First-principles data

r2SCAN run on tetragonal MgZrN2 (I41/amd), (100) surface, MgZrN2-terminated, with MgZrN2 beneath, from the bulk band edges finished: ionisation energy = 4.24 eV
r2SCAN run on YCu2O4 (C2/c), (110) surface, ending in half a plane of Cu over YO, from the bulk band edges finished: ionisation energy = 5.42 eV
r2SCAN run on MgZn2F6 (P42/mnm), (110) surface, ending in 3 F over Mg2Zn4F6, from the bulk band edges finished: ionisation energy = 9.15 eV
r2SCAN+rVV10 run on cubic Cd3BeTe4 (P-43m), (210) surface, terminated by Be (out of CdBe), with Te, a half-occupied layer of Cd and Te beneath, from the bulk band edges finished: ionisation energy = 5.39 eV
r2SCAN+U+rVV10 run on MnInF3 (P-1), (100) surface, ending in In over F, from the bulk band edges finished: ionisation energy = 4.89 eV
r2SCAN+U run on monoclinic NiMnO2F2 (P2/c), (100) surface, terminated by a half-occupied layer of F, with a half-occupied layer of Ni, a half-occupied layer of F and O beneath, from the bulk band edges finished: ionisation energy = 8.34 eV
HSE06 run on triclinic NaCuZr2F11 (P-1), (010) surface, CuF2-terminated, with F beneath, from the bulk band edges finished: ionisation energy = 10.20 eV
r2SCAN+rVV10 run on trigonal Bi4As2S3 (P-3m1), (0001) surface, S-terminated, with Bi beneath, from the bulk band edges finished: ionisation energy = 6.04 eV
HSE06 run on Sr3Pt2O6 (C2/c), (010) surface, ending in half a plane of Pt over PtO4, from the bulk band edges finished: ionisation energy = 6.34 eV
r2SCAN run on Bi4MgO8 (P-1), (10-1) surface, ending in Bi over O, from the bulk band edges finished: ionisation energy = 4.45 eV
HSE06 run on tetragonal Ba4In2Te2S5 (P4/mbm), (101) surface, Ba-terminated, with Te beneath, from the bulk band edges finished: ionisation energy = 4.52 eV
r2SCAN run on tetragonal Sr2Cu3O4Cl2 (I4/mmm), (001) surface, terminated by a half-occupied layer of Cl, with Sr beneath, from the bulk band edges finished: ionisation energy = 5.01 eV
HSE06 run on tetragonal RhSbO4 (I41md), (110) surface, terminated by 2 O, with RhSb beneath, from the bulk band edges finished: ionisation energy = 7.47 eV
r2SCAN run on orthorhombic BaTiO3 (C2221), (010) surface, terminated by 2 O, with Ba2Ti2O2 beneath, from the bulk band edges finished: ionisation energy = 4.95 eV
r2SCAN+rVV10 run on orthorhombic CdZnSe2 (Pnma), (001) surface, Se-terminated, with Cd beneath, from the bulk band edges finished: ionisation energy = 5.70 eV
HSE06 run on monoclinic Rb2Gd4Cu4S9 (C2/m), (20-1) surface, S-terminated, with S and Cu beneath, from the bulk band edges finished: ionisation energy = 5.71 eV
HSE06 run on zircon LuVO4, (110) surface, terminated by 2 O, with LuV beneath, from the bulk band edges finished: ionisation energy = 9.06 eV
HSE06 run on anti-Ruddlesden-Popper Ca4Sb2O, (101) surface, Ca-terminated, with Sb beneath, from the bulk band edges finished: ionisation energy = 3.35 eV
r2SCAN run on rhombohedral Ba7Zr(BO3)6 (R-3), (10-11) surface, Ba-terminated, with 2 O beneath, from the bulk band edges finished: ionisation energy = 4.16 eV
HSE06 run on orthorhombic Ag2SnTe2Se (Cmc21), (110) surface, SnTeSe-terminated, with Ag beneath, from the bulk band edges finished: ionisation energy = 5.46 eV
r2SCAN run on LuYO3 (C2), (11-1) surface, ending in O over LuO, O and 2 Y, from the bulk band edges finished: ionisation energy = 5.00 eV
HSE06 run on tetragonal Al2BiAs (I-42d), (101) surface, terminated by a half-occupied layer of Al, with Bi beneath, from the bulk band edges finished: ionisation energy = 5.34 eV
r2SCAN run on monoclinic Ca2NiRuO6 (C2/m), (20-1) surface, terminated by a half-occupied layer of O, with a half-occupied layer of Ru, a half-occupied layer of O and Ca beneath, from the bulk band edges finished: ionisation energy = 5.71 eV
r2SCAN+rVV10 run on monoclinic HgCdTe2 (Cm), (10-1) surface, HgCdTe2-terminated, with HgCdTe2 beneath, from the bulk band edges finished: ionisation energy = 5.26 eV